{"formula": "silicon-I", "case": "rhodium interstitial defect, global-minimum configuration found for each charge state", "xc": "HSE06 hybrid DFT", "ε(0/-) − E_v [eV]": 0.58, "pressure derivative of the (0/-1) level position above the valence-band maximum [meV/GPa]": 7, "rate of change with pressure of E_C − E_T for the (0/-1) level [meV/GPa]": -25}
{"formula": "hafnium dioxide (HfO2)", "sg": "P21/c, monoclinic", "case": "baddeleyite form, lattice parameters a < b < c, monoclinic angle β = 100°, under (101)[010] shear stress only", "xc": "r2SCAN meta-GGA", "length of the most stretched Hf–O bond at 0% shear strain [Å]": 2.239, "length of the most stretched Hf–O bond at 1.4% shear strain [Å]": 2.256, "length of the most stretched Hf–O bond at 3.5% shear strain [Å]": 2.285, "length of the most stretched Hf–O bond at 7% shear strain [Å]": 2.344, "length of the most stretched Hf–O bond at 10.5% shear strain [Å]": 2.417, "length of the most stretched Hf–O bond at 14% shear strain [Å]": 2.523}
{"formula": "amorphous In-Ga-Zn oxide (In:Ga:Zn = 10:1:1)", "case": "In atom (bonded to 6 O; 2.60 Å from the defect) at interstitial H (charge -1; as a hydroxyl; nearest metals In at 2.6 Å, In at 2.6 Å, In at 2.6 Å, In at 2.7 Å and In at 3.4 Å)", "xc": "r2SCAN meta-GGA", "remark": "not checked against measurements; a learned potential made the glass; it may ionize in a larger cell; metals trap two of the electrons, and in HSE06 such forms are almost never as stable as charge +1; without the cell's charged background, about 0.2 eV higher per unit of positive charge; with the core hole its sign may differ", "In 1s binding energy shift in the initial-state approximation, relative to the In mean in the pristine film [eV]": -0.36, "initial-state indium 1s core-electron binding energy minus that of the same atom without the defect [eV]": -0.11}
{"formula": "gaseous Ni(CNMe)", "case": "name: (methyl isocyanide)nickel", "xc": "B2GP-PLYP-D3(BJ)//ωB97X-D3(BJ)", "remark": "not checked against measurements; the double hybrid and the other functionals disagree", "ionization energy without geometry relaxation [eV]": 7.27, "adiabatic electron affinity E_ea [eV]": -1.29, "VDE of the anion [eV]": -1.20}
{"formula": "bare W(110)", "case": "reaction [S]* + MoF6 → F* + [S]MoF5* at a full inhibitor layer of butanethiol (bound by BuSH → C4H9* + S* + ½ H2; 2.7 per nm²), 1.48 nm² cell", "xc": "optB88-vdW//r2SCAN+rVV10", "remark": "not checked against measurements; from a constrained structure, not a true saddle", "E_TS − E(separated reactants) [eV]": -0.75, "E_a from the adsorbed state [eV]": 1.33}
{"formula": "Ti segregant at the coincidence interface between Mo(110) and β-Si3N4(0001)", "case": "areal solute density 1/1.05 nm⁻², commensurate 15:2 surface cells, θ = 19.5°, ε(Si3N4) = 3.6%, 1.5%", "xc": "RPBE", "remark": "the same calculation in r2SCAN missed its lab check; an idealized interface, with no sites tried inside the Si3N4", "Rice-Wang change in cleavage work per impurity atom (negative when embrittling), impurity left on the Mo side of the cleaved interface [eV]": 0.49}
{"formula": "sphalerite zinc telluride", "case": "tin replacing tellurium", "xc": "r2SCAN+rVV10", "net atomic charge of Sn from Bader analysis, defect charge state +1 [e]": 0.06, "net atomic charge of Sn from Bader analysis, defect charge state -1 [e]": -0.17, "net atomic charge of Sn from Bader analysis, defect charge state -2 [e]": -0.23}
{"formula": "F_O defect in a-In-Ga-Zn-O with a cation ratio of In:Ga:Zn = 4:1:1", "case": "O site originally coordinated by three In atoms at 2.08, 2.12 and 2.13 Å", "xc": "r2SCAN meta-GGA", "remark": "a learned potential made the glass; not checked against measurements; one site in one model", "O vacancy filling energy relative to ½F2 (q = 0 empty, q = +1 filled, E_F at the CBM, negative if exothermic) [eV]": -4.94, "O vacancy filling energy relative to ½F2 (q = +2 empty, q = +1 filled, E_F at the CBM, negative if exothermic) [eV]": -4.09}
{"formula": "substitutional Al_Hf defect at the (010) 180° domain wall of Pca2_1 HfO2", "case": "DW type: tetragonal pattern conserved with no polar-layer offset, charge: -1, defect position in nonpolar parent cell: (0, 0, 0), DW area per defect: 53 Å², DW motion: O stays in its cation tetrahedron", "xc": "r2SCAN+rVV10", "remark": "not checked against measurements", "clean-wall barrier for an equal wall area [eV]": 0.264}
{"formula": "the gas-phase dissociative electron attachment e⁻ + InH3(NH3) → InH3⁻ + NH3", "xc": "B2GP-PLYP-D3(BJ)//ωB97X-D3(BJ)", "remark": "not checked against measurements", "thermochemical reaction threshold ΔE(0 K) [eV]": 0.25}
{"formula": "ZrCo3B2", "sg": "P6/mmm, hexagonal", "xc": "r2SCAN + spin-orbit coupling", "remark": "not checked against measurements; the lattice has imaginary phonons at 295 K in one or more functionals", "A_FS (sum of spin-up and spin-down) [Å⁻²]": 29.1, "mean Fermi velocity v_F [×10⁵ m/s]": 4.56, "density of states at the Fermi level [states/(eV atom)]": 0.532}
{"formula": "dissociation of adsorbed CHNH into adsorbed HCN and H on the Al/Rh-terminated RhAl(110) surface", "xc": "RPBE//rev-vdW-DF2", "remark": "further bonds break past the saddle", "forward activation barrier from the adsorbed reactant [eV]": 1.36}